With r²SCAN, we obtain for In2GeSe in P-4m2 a magnetization M of 0.00 μB per atom.
With r²SCAN, we obtain for Y3AlO6 in Cmc2_1 a magnetization M of 0.00 μB per atom.
With r²SCAN, we obtain for CaLaPt in P4/mmm a magnetization M of 0.00 μB per atom.
Calculations on Ba2LuNbO6 in Fm-3m with r²SCAN yield a magnetization M of 0.00 μB per atom.
Calculations on CsLuCdTe3 in Cmcm with r2SCAN+rVV10 yield a magnetization M of 0.00 μB per atom.
Calculations on C15 LuCo2 with r²SCAN yield a magnetization M of 0.73 μB per atom.
With r²SCAN, we obtain for MgZnO2 in P3m1 a magnetization M of 0.00 μB per atom.
Calculations on ferroelectric KH2AsO4 with r²SCAN yield a magnetization M of 0.00 μB per atom.
With r2SCAN+rVV10, we obtain for Rb2NaAlO3 in P-1 a magnetization M of 0.00 μB per atom.
Calculations on CsCl-type FeRh with r²SCAN yield a magnetization M of 2.21 μB per atom. Experiment gives FeRh (Pm-3m) a saturation moment per atom of 1.85 μB (CsCl-type, polycrystal, 52.0 at.% Rh; high-temperature ferromagnetic phase, extrapolated to 0 K, magnetization).
Calculations on PdBi in P6_3/mmc with r²SCAN yield a magnetization M of 0.00 μB per atom.
With r²SCAN, we obtain for SiTeS in C2/m a magnetization M of 0.00 μB per atom.
Calculations on Y3CuSiS7 in P63 with r²SCAN yield a magnetization M of 0.00 μB per atom.
With HSEsol, we obtain for Cu2CdSnTeSe3 in Cm a magnetization M of 0.00 μB per atom.
With HSE06, we obtain for In2Sn3S7 in P2_1/m a magnetization M of 0.00 μB per atom.
With HSE06, we obtain for HfV3O9 in Ama2 (remark: the magnetic order is undecided) a magnetization M of 0.08 μB per atom.